Compound & Space group & Theory & Temperature of its mean structure's first change of symmetry in dynamics under a potential corrected by DFT [K] \\
\hline
VMoF6 & C2/m & PET-OMat corrected by r2SCAN, by heating in classical dynamics & 75 \\